Calculated properties

Within r2SCAN on r2SCAN+rVV10 geometries, a freestanding HfO2 membrane with (001) faces and 6 cation layers, derived from the tetragonal P42/nmc polymorph (indexed on a 3.6 × 3.6 × 5.2 Å cell, with 1 × (3 O replaced by 2 N) on each face per 25 Å² cell) (remark: not checked against measurements) is found to have an energy of the crystal that it was cut from relative to the bulk monoclinic (P21/c) phase of 147.5 meV per cation.
Within r2SCAN+rVV10, a freestanding Hf0.5Zr0.5O2 membrane with (100) faces and 10 cation layers, derived from the tetragonal P42/nmc polymorph (indexed on a 3.6 × 3.6 × 5.2 Å cell, Hf and Zr in alternate planes, bare) (remark: not checked against measurements) is found to have an energy of the crystal that it was cut from relative to the bulk monoclinic (P21/c) phase of 94.5 meV per cation.